Calculated properties

In7As3Sb4 (space group Cm)
functional: PET-OMAD-S (machine-learned potential)
formation energy: -0.1 eV per atom

LuCrGe2 (space group Cmcm)
functional: PET-OMat-S (machine-learned potential)
formation energy: -0.2 eV per atom

In2AsBi (space group P-4m2)
functional: vdW-DF
formation energy: 0.1 eV per atom

In4GaAlAs6 (space group Cm)
functional: r²SCAN
formation energy: -0.4 eV per atom

Cd3Hg2S2Te3 (space group Cm)
functional: PBE+D3(BJ)
formation energy: -0.3 eV per atom

CoNiSn2 (space group Pnnm)
functional: GGA-PBE
remark: doubtful: it includes the strain energy of another functional's geometry
formation energy: -0.1 eV per atom

CrMoN2 (space group P3m1)
functional: MACE-MPA-0 (machine-learned potential)
formation energy: -0.4 eV per atom

Cd3HgSTe3 (space group Pmm2)
functional: GGA-PBE
remark: doubtful: it includes the strain energy of another functional's geometry
formation energy: -0.4 eV per atom

GdTc4Al8 (space group I4/mmm)
functional: PBE+U
formation energy: -0.4 eV per atom

Zn3TlPAs2 (space group P-6m2)
functional: r²SCAN
formation energy: -0.1 eV per atom

Sn2SH2 (space group C2/m)
functional: rev-vdW-DF2
formation energy: 0.0 eV per atom

KCrH3 (space group Pm-3m)
functional: GGA-PBEsol
formation energy: 0.0 eV per atom

Ba2LaRuO6 (space group R-3)
functional: GGA-PBEsol
remark: not the ground state
formation energy: -2.5 eV per atom

ordered Ta0.75Nb0.25P (space group Pmmm)
functional: revTPSS
remark: doubtful: it includes the strain energy of another functional's geometry
formation energy: -0.5 eV per atom

NbWMo2Se8 (space group P-6m2)
functional: rVV10
formation energy: -0.6 eV per atom

ordered Ga0.6Al0.4Sb (space group R3m)
functional: PET-OMat-S (machine-learned potential)
formation energy: -0.1 eV per atom